DFT results

PBE0-D3(BJ) predicts that the gas-phase reaction P(OMe)3 + NH3 → P(NH2)(OMe)2 + MeOH (remark: not checked against measurements) has a ΔrH(298 K) of 32.3 kJ/mol and a reaction entropy change at 298 K, 1 bar of 15 J/(mol K).
DFT (r2SCAN) gives an In atom (bonded to 5 O; 3.90 Å from the defect) at an O vacancy holding one H (charge -1; as H on metal; the missing O was bonded to 1 In, 1 Ga and 2 Zn; nearest metals Ga at 2.0 Å, In at 2.1 Å, Zn at 2.3 Å, Zn at 2.4 Å and In at 3.6 Å) in a-InGaZnO4 (remark: not checked against measurements; a learned potential made the glass; it may ionize in a larger cell; metals trap two of the electrons, and in HSE06 such forms are almost never as stable as charge +1; without the cell's charged background, about 0.2 eV higher per unit of positive charge; with the core hole its sign may differ) an initial-state chemical shift of the In 1s binding energy from its mean in the defect-free film of -0.16 eV and a change in the atom's initial-state In 1s binding energy on introducing the defect of -0.32 eV.
transition-state theory on ωB97M-V//r²SCAN+rVV10 predicts that SiH3(NSi2H6) adsorbed on amorphous Si3N4 with 4.3×10¹⁴ cm⁻² NH2 and 4.3×10¹⁴ cm⁻² NH (1.16 nm² cell) (remark: not checked against measurements; one patch of a glass that a learned potential made; the slab has a lower form) has an Arrhenius activation energy Ea,des for desorption of the intact molecule, T = 250 °C of 0.67 eV, a log10(k_des/s⁻¹) for molecular desorption at 150 °C of 9.4, a log10(k_des/s⁻¹) for molecular desorption at 250 °C of 11.0, a log10(k_des/s⁻¹) for molecular desorption at 350 °C of 12.0 and a log10(k_des/s⁻¹) for molecular desorption at 450 °C of 12.7.
r²SCAN+rVV10 predicts that the reaction H* + H* → H2(g) (recombinative desorption) at the two atoms of one dimer (Si-H and Si-H) on Si(001)-2×1 surface with a single subsurface As atom beneath the reactive site, otherwise clean (2.36 nm² cell) has a zero-point correction to the activation barrier of -0.11 eV and a ΔZPE of reaction (to separated products) of -0.17 eV.
a collision-limit estimate on ωB97M-V//PBE0-D3(BJ) gives the gas-phase reaction [MoH5]2 → 2 MoH5 (remark: not checked against measurements; unsure, as CCSD(T) disagrees) a log₁₀ of the upper-bound high-pressure-limit rate coefficient in s⁻¹ at 200 °C of -12.2, a log₁₀ of the upper-bound high-pressure-limit rate coefficient in s⁻¹ at 300 °C of -6.7 and a log₁₀ of the upper-bound high-pressure-limit rate coefficient in s⁻¹ at 400 °C of -2.9.
r²SCAN+rVV10 gives the reaction O-H* + MoOF4 → O-MoOF3* + HF on amorphous SiO2 with 4.1 OH per nm² (1.45 nm² cell) (remark: not checked against measurements; one patch of a glass that a learned potential made; the slab has a lower form) a final-state energy with products adsorbed, relative to reactants at infinite separation of -0.80 eV, a reaction energy from the separated reactants to the separated products of -0.51 eV and an E_des of the gaseous product of 0.29 eV.
LDA on r²SCAN+rVV10 geometries gives a free-standing ZrO2 slab (parent phase: polar orthorhombic Pca21, orientation: (001), cation layers: 3) (polar axis c, with 2 H2O taken up on each face and 1 × (H⁺ taken off on the positive face and H⁺ added on the negative face) per 27 Å² cell) (remark: not checked against measurements; sensitive to the arrangement of H) a vacuum level (VL) offset of the +P face with respect to the −P face of 0.31 eV.
RPBE//rev-vdW-DF2 predicts that the reaction SiF2N(CH3)2* → N(CH3)2* + SiF2* on Si-terminated TaSi2(10-12) (remark: not checked against measurements) has a reaction energy E_rxn, non-interacting separate adsorbates of 0.55 eV.
optB88-vdW//rev-vdW-DF2 gives Ti(N(CH3)2)4 adsorbed on Si-terminated C54-TiSi2(111) precovered with 17.6 Ti per nm² (1.82 nm² cell) (remark: the same calculation in rev-vdW-DF2 missed its lab check on clean surfaces; the program warned about an electronic state) an adsorption energy (negative values indicate binding) of -3.40 eV.
r²SCAN+rVV10 predicts that Al,Si-codoped polar orthorhombic (Pca2_1) ZrO2 with Al on 12.5% and Si on 6.25% of the cation sites and compensating vacancies on 3.12% of the O sites (stress-free, one quasi-random Zr26Al4Si2O62 cell) (remark: the polar phase is strongly distorted) has an effective coordination number around Al of 5.2, an average bond length of Al of 1.924 Å, an effective coordination number around Zr of 6.1, an average bond length of Zr of 2.116 Å, an effective coordination number around Si of 4.0 and an average bond length of Si of 1.662 Å.
transition-state theory on optB88-vdW//r²SCAN+rVV10 gives the reaction [C6H5N]H* + Ru(EtCp)2 → [C6H5N]Ru(EtCp)* + EtCpH (Ru(EtCp)2 = bis(ethylcyclopentadienyl)ruthenium) at a full inhibitor layer of aniline (bound by aniline + OH* → C6H6N* + H2O; 2.7 per nm²), less one molecule per cell, on amorphous TiO2 with 4.1 OH per nm² (1.46 nm² cell, gas at 10 Pa) (remark: not checked against measurements; an unconfirmed saddle; one patch of a glass that a learned potential made; with estimated vibrations) a lg(k/s⁻¹) for the reaction starting from the adsorbed state, 250 °C of -6.5.
PBEsol ΔSCF on r²SCAN+rVV10 geometries predicts that a surface Ti atom (bonded to 5 N, and to F of the adsorbate; 0.1 Å below the adsorbate-free surface's top heavy atom) beside reacted hexafluoroacetylacetone (enol) (split into C5H2F5O2 (on Ti) and F (on Ti)) on clean TiN(100) slab (coverage 0.86 per nm²) (remark: its lab check passed, but had no case like this; other products may be lower) has a Ti 2p3/2 binding energy shift relative to the substrate peak of 0.11 eV.
ωB97M-V//ωB97X-D3(BJ) gives gaseous W(CO)2 (name: dicarbonyltungsten) (remark: not checked against measurements) a vertical ionization energy of 7.41 eV.
ωB97M-V/SMD//B3LYP-D4 gives the second transition state in the aqueous cleavage of the Si-Si bond of Si(SiH3)2(OH)-SiH3 (a cluster model of silicon) by F⁻ (3 further explicit waters, etchant at 1 mol/L, associative path; at this point: Si-Si breaks and H transfer) a Wiberg bond order between the central Si and the leaving Si of 0.07, an IAO partial charge of the central Si of 1.10 e and an IAO-derived partial atomic charge on the Si being displaced of -0.27 e.
DFT (r2SCAN) gives the 14 non-hydroxyl O atoms (those within 4 Å of the defect) at interstitial H (charge +1; as a hydroxyl; nearest metals Ga at 2.5 Å, Ga at 2.5 Å, In at 2.6 Å, Ga at 2.7 Å and In at 3.1 Å) in amorphous InGaZnO_x (In/Ga/Zn molar ratio 2/2/1) (remark: not checked against measurements; a learned potential made the glass; without the cell's charged background, about 0.2 eV higher per unit of positive charge) a site-averaged initial-state O 1s CLBE shift relative to the same sites without the defect of 0.02 eV.
hybrid DFT (HSE06) gives the (Ge_Ga + v_N) complex in GaN (in its lowest form at each charge) (remark: not checked against measurements) an Ω_rel at q = 0 of -0.8 Å³, a rate of change of formation energy with (001) in-plane biaxial tensile strain at charge 0 of 244 meV/% and a dE_f/dε (uniaxial stress ∥ [100], tensile ε > 0, q = 0) of 83 meV/%.
PBEsol on rescaled r²SCAN geometries gives a suspended 1.47 nm diameter [100]-oriented nanowire of RuAl (Pm-3m) (38 atoms per repeat, as Al19Ru19) (remark: not checked against measurements) an E − E_bulk per atom at 0 K of 0.631 eV per atom and a (E − E_bulk)/A at 0 K (A the nominal surface area) of 2.81 J/m2.
binary-encounter-Bethe (BEB) theory on Hartree-Fock orbitals with an ωB97M-V threshold predicts that gaseous LaOBr (name: bromooxolanthanum) (remark: not checked against measurements; Hartree-Fock's electronic state may differ from DFT's) has a maximum total ionisation cross section by electron impact of 11.5 Å² and an electron energy at the peak of the ionisation cross section of 68 eV.
RPBE//rev-vdW-DF2 predicts that CO* → C* + O* on CO-precovered Ru(0001) (5.9 CO/nm²) (1.02 nm² cell) has an activation energy from the adsorbed reactant of 2.43 eV, an Ea,rev (from separately adsorbed products) of 2.07 eV and a transition-state destabilization relative to the clean surface, both energies referenced to the gas (positive = less stable) of 0.28 eV.
r²SCAN+rVV10//rev-vdW-DF2 predicts that scission of surface-bound IrH(PF3)3 into surface-bound IrH(PF3)2 and PF3 on the Al/Ir termination of IrAl(110) (remark: this method puts whole depositions too far uphill) has a reaction energy E_rxn, non-interacting separate adsorbates of -0.89 eV.
LAK ΔSCF on r²SCAN geometries gives amorphous In-Ga-Zn oxide (In:Ga:Zn = 2:1:1) (defect-free) (remark: such values missed their lab check; a learned potential made the glass) a change in the mean binding-energy difference O 1s less Ga 2p (relative to crystalline β-Ga2O3, mean over 7 quenched samples) of -0.35 eV, a change in the mean binding-energy difference O 1s less Ga 2p (relative to crystalline β-Ga2O3, lowest of 7 quenched samples) of -0.46 eV, a change in the mean binding-energy difference O 1s less Ga 2p (relative to crystalline β-Ga2O3, highest of 7 quenched samples) of -0.24 eV, a run-to-run scatter (1σ, 7 melt-quench runs) of the change in average ΔEB(O 1s − Ga 2p) of 0.07 eV, a change in the mean binding-energy difference O 1s less In 3d (relative to crystalline In2O3, mean over 7 quenched samples) of 0.02 eV and a change in the mean binding-energy difference O 1s less In 3d (relative to crystalline In2O3, lowest of 7 quenched samples) of -0.03 eV.
B3LYP-D4/C-PCM gives the first transition state in the aqueous cleavage of the Si-N bond of Si(NH2)(OH)2-N(SiH3)2 (a cluster model of silicon nitride) by HF with H3O⁺ (3 further explicit waters, etchant at 1 mol/L, its parts already together, associative path; at this point: Si-F forms and H transfer) a Si–N distance to the leaving group of 1.709 Å, an abs(ν_imag) of 130 cm⁻¹, an incipient Si–F bond length of 2.385 Å and a forming bond–leaving group bond angle of 87 degrees.
ωB97M-V//PBE0-D3(BJ) predicts that the gas-phase reaction MoCp2H2 + H2 → MoCpH3 + CpH (remark: not checked against measurements; the saddle lies below the separated products; the products need a change of spin; oxidative addition wasn't searched) has an enthalpy of activation, ΔH‡, at T = 298 K for a single step, with separated reactants as the zero of enthalpy of 227.9 kJ/mol, a ΔG^‡ at 298 K, 1 bar for one step, referenced to isolated reactants of 259 kJ/mol, a ΔG^‡ at 500 K, 1 bar for one step, referenced to isolated reactants of 282 kJ/mol and a ΔG^‡ at 700 K, 1 bar for one step, referenced to isolated reactants of 305 kJ/mol.
a collision-limit estimate on ωB97M-V//PBE0-D3(BJ) predicts that the gas-phase reaction Ge(C5Me5)2 → Ge(C5Me5) + C5Me5 (remark: not checked against measurements) has a log₁₀ of the upper-bound high-pressure-limit rate coefficient in s⁻¹ at 200 °C of -5.1, a log₁₀ of the upper-bound high-pressure-limit rate coefficient in s⁻¹ at 300 °C of -0.4 and a log₁₀ of the upper-bound high-pressure-limit rate coefficient in s⁻¹ at 400 °C of 3.0.